Calculated properties

amorphous Hf$_{0.8}$Zr$_{0.11}$Mg$_{0.09}$O$_{1.057}$N$_{0.569}$ by r²SCAN+rVV10 (remark: a learned potential made the glass) -> high-frequency dielectric constant ε$_∞$ 5.42, zero-frequency dielectric constant 25.4
amorphous Hf$_{0.8}$Zr$_{0.2}$O$_{0.8}$N$_{0.8}$ by r²SCAN+rVV10 (remark: a learned potential made the glass) -> high-frequency dielectric constant ε$_∞$ 6.26, zero-frequency dielectric constant 29.2